Simulation summary

According to DFT (PBEsol), ordered In0.5Al0.5Sb (Pmc2_1) has a formation energy per atom of -0.1 eV/atom. According to r2SCAN meta-GGA, hafnium silicate (I-4m2) (remark: doubtful: it includes the strain energy of another functional's geometry) has a formation energy per atom of -3.2 eV/atom. In the lab, HfSiO4 (hafnon (zircon structure), I41/amd) shows a formation enthalpy of -2050.6 kJ/mol (298 K, drop solution calorimetry). At the PET-OMat-S (machine-learned potential) level, intermetallic Be2PdZnAl2 (Pm) shows a formation energy per atom of 0.0 eV/atom. According to DFT (PBEsol), θ-tantalum nitride has a formation energy per atom of -1.4 eV/atom. In experiments on TaN (phase not stated), the formation enthalpy is -59 kcal/mol, or -1.28 eV/atom (298 K). At the WC level, the niobium molybdenum silicide NbMoSi4 (Cmmm) shows a formation energy per atom of -0.5 eV/atom. At the DFT (PBE) level, cubic calcium ruthenium trioxide shows a formation energy per atom of -1.7 eV/atom. At the BLYP level, vacancy-ordered double perovskite rubidium hexachlorozirconate (Fm-3m) shows a formation energy per atom of -2.2 eV/atom. At the DFT (PBEsol) level, RuAl2 (I4/mmm) shows a formation energy per atom of -0.7 eV/atom. According to r2SCAN meta-GGA, Ga4AlNP4 (R3m) has a formation energy per atom of -0.5 eV/atom. At the r2SCAN meta-GGA level, the cadmium tin telluride CdSn2Te3 (P-3m1) shows a formation energy per atom of -0.3 eV/atom. At the DFT (PBEsol) level, NbMo2Se4 (C2/m) shows a formation energy per atom of -0.6 eV/atom. According to PBE+D3(BJ), In2SSeTe (R3m) has a formation energy per atom of -0.4 eV/atom. According to LAK, intermetallic PdAuSn8 (C222) has a formation energy per atom of 0.1 eV/atom. According to SevenNet-l3i5+D3(BJ) (machine-learned potential), ordered Ge0.2Si0.8C (R3m) has a formation energy per atom of -0.2 eV/atom. According to PBE+D3(BJ), mullite-type Bi2Ga2Al2O9 (remark: doubtful: it includes the strain energy of another functional's geometry) has a formation energy per atom of -2.1 eV/atom. At the DFT (PBEsol) level, intermetallic RuCo2 (P-3m1) (remark: not the ground state) shows a formation energy per atom of 0.2 eV/atom.